DFT results

r2SCAN molecular dynamics run on initially bare TiN(100), with N replaced by 2 O at 8.4 per nm², recoil ejection of TiO from the surface, TiO incl. shared ligands, outward surface-normal recoil of 13.89 eV (one trajectory), 3 Ti-O, 1 O-Ti surface bonds, Ti 0.61 Å below the top atom, 0.71 nm² cell, 0 K finished: attractive force drawing TiO back to the surface after 93.9 fs = 1.33 eV/Å, attractive force drawing TiO back to the surface after 127.59 fs = 0.57 eV/Å, attractive force drawing TiO back to the surface after 172.5 fs = 0.24 eV/Å